Simulation summary

With sX-LDA, we obtain for an orthorhombic HfCu₂BaSe₄(100) slab [I222, orthorhombic] (12.6-Å-thick slab) a conduction band minimum below the vacuum level of 3.98 eV.
Calculations on tetragonal InMgPt₄La₄ [P4/m, tetragonal] with DFT-HSE06 yield an average DOS within approximately ±0.4 eV of the Fermi level of 0.545 states/eV per atom.
Calculations on an orthorhombic InTa₂Se₂S₂(100) slab [Imm2, orthorhombic] (8.5-Å-thick slab) with DFT-PBEsol yield an E_surf of 1.10 J m-2.
With MACE-MPA-0 (machine-learned potential), we obtain for rhombohedral Al₄Ni₂RhIr [R3̄m, rhombohedral] an E_f of -0.81 eV per atom.
Calculations on As incorporated on the Al sublattice (As_Al) in cubic AlRu₂Nb [Fm3̄m, cubic] (1 of 8 replaced) with PET-OMat-S (machine-learned potential) yield an energy of substitution of 1.68 eV.
With DFT-r2SCAN, we obtain for Fe incorporated on the Ni sublattice (Fe_Ni) in monoclinic Al₄Cu₂NiRh [C2, monoclinic] (1 of 4 replaced) a cell length a of 5.885 Å, a lattice constant b of 11.72 Å, a lattice parameter c of 2.954 Å, an average bond length at the dopant site (8 nearest neighbors) of 2.499 Å and a volumetric strain based on volume per atom of 0.227 %.
When Si (phase not stated) is measured, the band gap is 1.12 eV (near room temperature). With DFT-PBEsol, we obtain for Si [C2/m] a calculated bandgap energy of 0.52 eV.
Calculations on a (001) film of Ca4LaSe5 (about 15 Å thick ({100} on the underlying cubic axes), with Sr for the outermost Ca) with HSEsol+SOC yield a calculated bandgap energy of 0.00 eV.
Calculations on a neutral Se vacancy in a sheet of SnZnSeTe (36-atom cell) with DFT-PBEsol yield a calculated max. energy gap near EF of 1.052 eV and a calculated E_gap (HOMO-LUMO) of 0.000 eV.
With GW (G₀W₀@r2SCAN), we obtain for a rhombohedral Ba₄SiGe(112̄0) slab [R3̄m, rhombohedral] (5.5-Å-thick slab) a calculated smallest direct gap of 0.752 eV.
Calculations on anti-K2NiF4-type K₄OBr₂ with DFT-HSE06 yield a calculated max. energy gap near EF of 2.190 eV and a calculated E_gap (HOMO-LUMO) of 2.190 eV.
Calculations on trigonal YSiTe₃ [P3̄1m, trigonal] with rVV10 yield an E_f of -0.72 eV per atom.
With DFT-r2SCAN, we obtain for a monoclinic Al₅As₃Sb₂(010) slab [Cm, monoclinic] (8.3-Å-thick slab) an E_surf of 0.71 J m-2.
With DFT-r2SCAN, we obtain for N incorporated on the O sublattice (N_O) (site 3 of 3) in triclinic RuLaBa₂O₆ [P1̄, triclinic] (1 of 24 replaced) (remark: not the ground state; doubtful: two programs disagree under PBEsol) a largest local magnetic moment (spin contribution) of 1.805 Bohr magnetons.
Calculations on Ge incorporated on the Al sublattice (Ge_Al) in cubic AlV₃ [Pm3̄n, cubic] (with 12.5% germanium) with DFT-PBEsol yield an average DOS within approximately ±0.4 eV of the Fermi level of 1.456 states/eV per atom.
With DFT-PBEsol, we obtain for AuCu5 [Cmmm] an average volume per atom of 12.3 Å³/atom.
Calculations on a neutral Ar interstitial (Arᵢ) in trigonal VZrI₆ [P3̄1m, trigonal] (24 atoms/cell) with r2SCAN+D3(BJ) (remark: not the ground state) yield a greatest distance moved by any host atom of 0.263 Å.
With DFT (LDA), we obtain for a neutral Sn-on-Se antisite (next to 3 Ca, 1 Mn and 2 Sn) in Ca2MnSnSe4 [P2/m] (32-atom cell) a calculated E_gap (HOMO-LUMO) of 0.000 eV.
Calculations on a monoclinic Cu₂Y₂O₅(100) slab [C2/m, monoclinic] (11.5-Å-thick slab) with DFT-r2SCAN yield an E_surf of 0.78 J m-2.
With PET-OMat-S (machine-learned potential), we obtain for a cubic NiRh₃(111) slab [Pm3̄m, cubic] (4.3-Å-thick slab) an E_surf of 1.91 J m-2.
With PBEsol+U, we obtain for dolomite-type CoCaC₂O₆ a largest local magnetic moment (spin contribution) of 2.726 Bohr magnetons.
Calculations on monoclinic Zn₂Be₂Te₃S [Cm, monoclinic] with DFT (LDA) (remark: doubtful: it includes the strain energy of another functional's geometry) yield an alloy formation enthalpy from the R3m parent compounds BeZnTe₂ and BeZnS₂ of 78.01 meV atom⁻¹.
Calculations on a neutral Zn vacancy (V_Zn) (site 4 of 4) in monoclinic Zn₄CdTe₅ [Cm, monoclinic] (30 atoms/cell) with DFT-r2SCAN yield a mean outward relaxation of the nearest neighbours around the defect of -0.133 Å and a greatest distance moved by any host atom of 0.233 Å.
Calculations on V substituting for Cr (site 1 of 2) in Cr3C2 [Cmcm] (1 in 18) with BEEF-vdW yield an average DOS within approximately ±0.4 eV of the Fermi level of 0.787 states/eV per atom.